First-principles data

At the r2SCAN level, CaCu4Al (Cmmm) shows a lightness (L*) of 88, a CIELAB a* of 1, a b* value of 15 and a CIE 1976 a,b chroma of 15.
According to r2SCAN, Hf4C2BiSb (P-6m2) has a calculated SOC-corrected band gap of 0.00 eV.
At the r2SCAN level, Sc2Zn2Al (P4/mbm) shows a D(EF) of 0.62 per eV per atom.
At the r²SCAN+rVV10 level, SrLa2MgN (P4/mmm) shows a plasma frequency ωp of 3.00 eV, an RMS Fermi velocity of 3.03 ×10⁵ m/s, a product of resistivity and mean free path of 19.1 ×10⁻¹⁶ Ω m², a lowest Drude plasma frequency of 2.93 eV, a ħω_p (max) of 3.03 eV and a ρλ along the most favorable axis of 17.5 ×10⁻¹⁶ Ω m².
According to r2SCAN, Ir₂B₃ (C2/m) has an elastic constant C44 of 54.0 GPa, an elastic constant C55 of 126 GPa, an elastic constant C66 of 56.3 GPa, an elastic constant C15 of 65.7 GPa, an elastic constant C25 of -47.4 GPa and an elastic constant C35 of 5.5 GPa.
At the r²SCAN+U level, Li₂CuRuF₈ (Cmmm) shows an E_above_hull of 19 meV/atom and a ρ_calc of 4.14 g/cm³.
At the r2SCAN level, MgRhF6 (P312) shows an electron occupation of the 4d subshell per rhodium atom of 6.6, a VBM-referenced center of mass of the occupied Rh 4d partial DOS of -3.29 eV, an electron occupation of the 2p subshell per fluorine atom of 5.6 and a VBM-referenced center of mass of the occupied F 2p partial DOS of -3.76 eV.
According to r2SCAN, elpasolite Cs2NaYF6 (Fm-3m) has a shear modulus μ of 20.9 GPa, a Young's modulus E of 53.0 GPa, a Poisson ratio of 0.27, a ρ_calc of 4.44 g/cm³, a K of 38.2 GPa and an AU of 0.00.
According to r²SCAN+U+rVV10, MnIrBr₆ (P-31m) has a real dielectric function ε1(633 nm) of 4.1 and an imaginary part of the dielectric constant at a wavelength of 633 nm of 0.57.
At the r2SCAN level, Ba2ZnSn2 (C2/m) shows a mean Bader atomic volume of barium of 30.6 Å3, a mean Bader atomic volume of zinc of 23.6 Å3 and a mean Bader atomic volume of tin of 40.8 Å3.
At the r2SCAN level, Mg₂RhGa₆ (P-3m1) shows an avg. Bader charge (Mg) of 1.59 e, an avg. Bader charge (Rh) of -1.57 e and an avg. Bader charge (Ga) of -0.27 e.
According to r2SCAN, La₂GeSi₂ (Cmcm) has an E_f of -0.80 eV per atom.
At the r²SCAN + SOC level, V₆GaSn (Pm-3) shows an orbital magnetic moment of vanadium with spins along [111] of -0.020 μ_B and an orbital magnetic moment of vanadium with spins along [2 −1 −1] of -0.021 μ_B.
According to r2SCAN, Ca₂TiO(PO₄)₂ (Cc) has an electron effective mass mn* (density of states) of 5.9 m_e, an effective conduction band density of states (300 K) of 3.6e+20 cm^-3, a CB1–CB2 separation of 0.02 eV, a hole effective mass of 4.7 m_e, a valence-band density-of-states effective mass of 5.3 m_e and an effective valence band density of states (300 K) of 3.1e+20 cm^-3.
According to r2SCAN, KGaTi₂O₆ (C2/c) has a calculated minimum direct band gap of 3.97 eV.
According to r²SCAN+rVV10, Rb₃Np₃ZrSe₈ (R-3m) has a mean Bader atomic volume of rubidium of 28.8 Å3, a mean Bader atomic volume of neptunium of 22.3 Å3, a mean Bader atomic volume of zirconium of 14.0 Å3 and a mean Bader atomic volume of selenium of 37.9 Å3.
According to r²SCAN+rVV10, Tl₂LaNpSe₄ (P2/m) has an atomic volume of 30.9 A^3/atom.
According to r²SCAN+rVV10, RbTl₄I₅ (Immm) has an energy spacing of the two uppermost valence bands of 0.15 eV.
At the r²SCAN+rVV10 shifted to the HSE06 gap level, C2H16B9N (P21) shows a photon energy hν at the 1 per micron onset of direct absorption of 4.58 eV, a calculated onset energy in excess of the band gap Eg of 0.05 eV, a photon energy hν at the 10 per micron onset of direct absorption of 4.73 eV, an absorption coefficient at 589 nm from direct transitions of 0.00 per μm and an ideal solar cell efficiency for a 0.5 μm thick absorber with direct absorption only of 0.0 %.
At the r2SCAN level, GdPdZn (P-62m) shows a B0 of 93 GPa.
At the r²SCAN+U level, CsNiPdF₅ (Imma) shows a Néel temperature of 19 K, a mean-field ordering temperature of 33 K, a ΘCW of -18 K, a bandwidth of the spin-wave dispersion of 11 meV, a speed of the fastest magnons of 4.4 km s⁻¹ and a lowest magnon velocity of 1.7 km s⁻¹.
According to r2SCAN, PuAgSn (P6₃/mmc) has a small-sphere absorption in water over the 400–700 nm range of 17 μm²/μm³ and a small-sphere absorption in water over the 700–1350 nm range of 5.4 μm²/μm³.
According to r2SCAN, La₂Ni₄CuSb₃ (P-4m2) has an E_f of -0.66 eV per atom.
At the r2SCAN level, ZrIn₃ (I4/mmm) shows an interband imaginary permittivity ε″ at 3 eV of 21 and an interband imaginary permittivity ε″ at 5 eV of 9.7.